Calculated properties

Q: What does PBEsol+DMFT give for TiMoS2Se2 (space group Pm)?
A: The largest lasting magnetic moment of any d shell in the paramagnetic regime is 0.064 Bohr magnetons and the maximum short-time (τ = 0) d-shell moment is 1.759 Bohr magnetons.

Q: What does r2SCAN+D4 give for a (100)-oriented surface of CuZn2Al (space group I4/mmm) (5.6 Å film)?
A: The calculated energy band gap is 0.00 eV.

Q: What does hybrid DFT (HSE06) give for Co_Ti in H-phase Ti2AlC (1 in 16)?
A: The density of states within about 0.4 eV of the Fermi energy is 0.325 states/eV per atom.

Q: What does HISS give for RuSeTe (space group P2_13)?
A: The calculated direct band gap is 1.831 eV.

Q: What does hybrid DFT (HSE06) give for AuAsO3 (space group C2/m)?
A: The calculated largest spacing between adjacent energy levels near the Fermi level is 0.339 eV and the calculated occupied-unoccupied gap is 0.339 eV.

Q: What does DFT (r2SCAN) give for F_O (next to 1 Zn) in Sr2CoZnO2Se2 (space group Cm) (1 in 8)?
A: The substitution energy E_sub is -0.48 eV.

Task: estimate the hybrid DFT (HSE06) result for neutral Nb_Ni in Nb2PtNi (space group I4/mmm) (36-atom cell, from the pure elements) (remark: doubtful: it includes the strain energy of another functional's geometry).
Answer: ΔEf 0.99 eV

Q: What does r2SCAN+rVV10 give for neutral Zn_Ag in AgZn5 (space group P-62m) (36-atom cell) (remark: doubtful)?
A: The density of states within about 0.4 eV of the Fermi energy is 0.192 states/eV per atom.